With DFT (PBEsol), we obtain for PtNi3Rh in No. 8 (remark: doubtful: the average over energy may be far from the value at the Fermi level itself, and can even change the other way) a density of states within about 0.4 eV of the Fermi level of 1.567 states/eV per atom. Calculations on a (001)-oriented Pt3RhNb surface in No. 63 (3.9 Å thick film) with HSE06 hybrid DFT yield a computed band gap of 0.00 eV. With HSE06 hybrid DFT, we obtain for Ga4BaO7 in No. 31 (remark: doubtful: it includes the strain energy of another functional's geometry) a formation energy of -2.19 eV per atom. With DFT (PBEsol), we obtain for Ti4Zr in No. 12 a density of states within about 0.4 eV of the Fermi level of 1.528 states/eV per atom. Calculations on a (100)-oriented Ni5Pt2 surface in No. 12 (4.0 Å thick film) with r2SCAN meta-GGA yield a density of states within about 0.2 eV of the Fermi level of 0.865 states/eV per atom, a spin polarisation near the Fermi level of -67.61 % and a largest spin moment on one atom of 1.086 μB. Calculations on AgCu3Al12 in Fmmm with MS1 yield a density of states within about 0.4 eV of the Fermi level of 0.282 states/eV per atom. Calculations on substitutional Ge on the Si site in Cr3Hf2Si in No. 194 (Ge doping level: 16.7%) with HSE06 hybrid DFT yield a density of states within about 0.4 eV of the Fermi level of 0.646 states/eV per atom. With HISS, we obtain for a (11-20)-oriented In3Te2 surface in No. 166 (8.6 Å thick film) a density of states within about 0.2 eV of the Fermi level of 0.325 states/eV per atom. Calculations on Al5NP4 in Imm2 with DFT (PBEsol) yield a formation energy of -0.64 eV per atom. Calculations on Ba4As2ClI in No. 10 with HSE06 hybrid DFT yield a computed widest gap near the Fermi level of 1.786 eV and a computed gap between filled and empty levels of 1.786 eV. With DFT-LDA, we obtain for the (11-20) surface of Ir3Pt in R-3m (6.8 Å film) (remark: doubtful: it includes the strain energy of another functional's geometry) a surface energy of 3.66 J/m². With r2SCAN meta-GGA, we obtain for substitutional I on the Se site (site 4 of 6) in Sn2Ge2Se3Te in No. 6 (site fraction 1/12) (remark: doubtful: it includes the strain energy of another functional's geometry) a substitution energy of 0.97 eV. Calculations on the (11-20) surface of InGa4N2As3 in R3m (5.6 Å film) with r2SCAN meta-GGA (remark: doubtful: the cell's symmetry or starting geometry may have kept it from a lower structure) yield an electron affinity of 4.39 eV. Calculations on a (11-20)-oriented InAuNi2Sb surface in No. 156 (4.2 Å thick film) with r2SCAN+rVV10 yield a work function of 4.64 eV. Calculations on a sheet of NiSe2 in P-3m1 (1 layer) with HISS (remark: doubtful: this k-mesh is coarse for a metal) yield an ionization energy of 5.45 eV. Calculations on substitutional Ca on the Mg site (next to 2 Ag, 8 Mg and 2 Y) in AgYMg4 in No. 51 (site fraction 1/16) with DFT-LDA yield a density of states within about 0.4 eV of the Fermi level of 0.522 states/eV per atom. Calculations on Mo3V4 in No. 166 with DFT (PBEsol) (remark: without LO-TO splitting) yield a highest zone-center phonon of 288 cm⁻¹. With DD-r2SCANH, we obtain for Li2CrO2F in P-3m1 (remark: not the ground state) a computed widest gap near the Fermi level of 5.909 eV, a computed gap between filled and empty levels of 5.909 eV and a largest spin moment on one atom of 2.889 μB. Calculations on substitutional Zn on the Pt site in PtMn3Nb2 in No. 166 (site fraction 1/4) with DFT-LDA (remark: doubtful: it includes the strain energy of another functional's geometry) yield a substitution energy of 0.91 eV. Calculations on the (100) surface of IrCu in C2/m (10.7 Å film) with MS-B86bl yield a work function of 5.12 eV. With HSEsol, we obtain for Cu3Ca2O5 in No. 65 a density of states within about 0.4 eV of the Fermi level of 0.197 states/eV per atom. With TM, we obtain for Ga substituting for Pt in RhPtCuAl in F-43m (1 in 8) a density of states within about 0.4 eV of the Fermi level of 0.301 states/eV per atom. With HSE06 hybrid DFT, we obtain for a (110)-oriented AgPtZrMg surface in No. 216 (4.6 Å thick film) (remark: doubtful: it includes the strain energy of another functional's geometry) a surface energy of 1.26 J/m². With HSE06 hybrid DFT, we obtain for BiSn3Au6 in No. 36 a computed band gap of 0.00 eV.